First-principles data

Formula & Space group & System & Method & Result \\
\hline
MgZnSn$_{3}$O$_{8}$ & P6$_{3}$mc, no. 186 & - & HSE06 & volume per atom 12.1 Å³ per atom \\
AuLa$_5$Te$_4$ & I4/mmm & (112) surface plane & r2SCAN & surface energy σ 0.59 J m⁻² \\
TiWC$_{2}$ & R$\bar{3}$m, no. 166 & - & anisotropic Eliashberg theory in PBEsol & T$_{c}$ obtained by solving the anisotropic Eliashberg equations 8.7 K \\
Zr$_{4}$O$_{5}$N$_{2}$ & P1, no. 1 & - & r2SCAN & bulk modulus K 204 GPa \\
Li$_{3}$InP$_{2}$(221) surface & Cmce, no. 64 & - & r2SCAN & ionization potential 3.99 eV \\
Ba5Bi6O18 & R-3 & - & r2SCAN & bulk modulus K 80 GPa \\
GeSiH$_{3}$ & C2/m, no. 12 & - & r2SCAN+rVV10 & magnetic moment 0.00 μB per atom \\
Mg3Pt3Ge4 & Im-3m & - & r2SCAN & color coordinate difference a* − b* 3.0 \\
LiNi$_{2}$Al & Fm$\bar{3}$m, no. 225 & - & r2SCAN & magnetic moment 0.08 μB per atom \\
Au2PbP2 & Cmcm & - & r2SCAN+rVV10 & shear modulus 31 GPa; elastic modulus 85 GPa \\
PaNi$_{4}$As$_{2}$ & P4$_{2}$/mnm, no. 136 & - & r2SCAN & bulk modulus K 181 GPa \\
TlBiO$_{3}$ & R3c, no. 161 & temperature: 300 & HSE06 & HSE06 lattice thermal conductivity κ$_{lat}$ in the c direction at 300 K from the phonon Boltzmann equation 2.16 W m⁻¹ K⁻¹ \\
Fe4Co3Ni & Im-3m & - & r2SCAN & max. atomic moment 3.09 Bohr magnetons; magnetisation μ$_{0M}$ 2.34 T; absolute spin polarisation at the Fermi level 67 %; energetic preference for ferromagnetism over the lowest-lying alternative ordering 176 meV per magnetic atom \\
Mg$_{2}$TeSe & P6$_{3}$/mmc, no. 194 & - & r2SCAN+rVV10 & shear modulus 35 GPa; elastic modulus 87 GPa \\
zincblende SnGe(211) surface & - & - & r2SCAN & surface energy σ 0.89 J m⁻² \\
MnCrVO$_{6}$ & P$\bar{1}$, no. 2 & - & r2SCAN+U & magnetic moment 0.00 μB per atom \\